{"compound": "β-Ga1.25Al0.75O3–β-Al1.25In0.5Ga0.25O3 heterointerface on β-Ga2O3(010)", "method": "a dielectric-dependent hybrid + SOC", "conduction band lineup (β-Al1.25In0.5Ga0.25O3 measured from β-Ga1.25Al0.75O3) [eV]": -0.356, "calculated band gap Eg of β-Ga1.25Al0.75O3 [eV]": 5.781, "calculated band gap Eg of β-Al1.25In0.5Ga0.25O3 [eV]": 5.590}
{"compound": "crystalline Al3W gate electrode on HfO2", "method": "r²SCAN with HSE06 band edges", "remark": "a learned potential made the glass; doubtful", "hole Schottky barrier [eV]": 4.182}
{"compound": "I-42d CuInS2 (103) on top of I-42d CuAlSe2 (103), fit 4", "method": "r²SCAN+rVV10", "interfacial work of separation [J/m²]": 1.75, "distance between the closest film and substrate atoms [angstrom]": 2.25, "interface dipole [eV]": 0.09}
{"compound": "Pnma MoGe2(001) on Fm-3m HfO2(111)", "method": "r²SCAN+rVV10 with HSE06 band edges", "remark": "this method failed a lab check: a barrier's change between two metals on one substrate", "electron Schottky barrier [eV]": 1.73, "hole Schottky barrier [eV]": 3.70}
{"compound": "NiSi deposited on ZnTe (001)", "method": "DFT-r2SCAN", "interfacial energy [J/m²]": 1.57}
{"compound": "Pm-3m ScPd3(110) on Fdd2 Sr3As4(010)", "method": "r²SCAN+rVV10", "shortest nearest-neighbor distance across the interface [angstrom]": 2.41, "interface dipole [eV]": 1.41}
{"compound": "F-43m CuBr (110) grown on F-43m GaAs (110)", "method": "r²SCAN+rVV10 with HSE06 band edges", "remark": "not checked against measurements", "valence band lineup (CuBr measured from GaAs) [eV]": -0.60, "conduction band lineup (CuBr measured from GaAs) [eV]": 0.28, "observed": "the interface of GaAs with CuBr: valence band offset = 0.85 eV (GaAs's edge is the higher, photoemission), conduction band offset = 0.74 eV (CuBr's edge is the higher, photoemission)"}
{"compound": "In0.25Al0.25Ga0.5As0.25Sb0.75/In0.125Al0.4375Ga0.4375Sb on InAs(001)", "method": "HSE06 + SOC", "conduction band lineup (In0.125Al0.4375Ga0.4375Sb measured from In0.25Al0.25Ga0.5As0.25Sb0.75) [eV]": 0.471, "valence band lineup (In0.25Al0.25Ga0.5As0.25Sb0.75 measured from In0.125Al0.4375Ga0.4375Sb) [eV]": -0.077, "calculated band gap Eg of In0.25Al0.25Ga0.5As0.25Sb0.75 [eV]": 0.680, "calculated band gap Eg of In0.125Al0.4375Ga0.4375Sb [eV]": 1.075}
{"compound": "WTe2/WSeS heterobilayer", "method": "HSE06 with r²SCAN's spin-orbit shift", "calculated band gap Eg of WSeS [eV]": 1.904, "calculated band gap Eg of WTe2 [eV]": 1.139}
{"compound": "Pnna GeAsSe (001) grown on Pm-3m KHgF3 (100)", "method": "r²SCAN+rVV10 with HSE06 band edges", "valence band lineup (GeAsSe measured from KHgF3) [eV]": -0.24, "conduction band lineup (GeAsSe measured from KHgF3) [eV]": -0.13}
{"compound": "Se impurity on a mixed (Ge,Si) site at the interface between Ti5Si3(0001) and Si0.5Ge0.5(111)", "system": "sheet concentration of 1.88×10¹⁴ atoms/cm²", "method": "DFT-r2SCAN", "remark": "another sort of site lies lower; a lone dopant may differ; an idealized interface; this method failed its lab check", "ΔSBH for electrons (doped − undoped) [eV]": -0.02}
{"compound": "crystalline Ti3TaC4 gate electrode on HfO2, interfacial oxygen 2 nm⁻²", "method": "DFT-r2SCAN", "remark": "a learned potential made the glass", "work function of the separated electrode [eV]": 4.812, "unrelaxed work of separation [J/m²]": 3.645}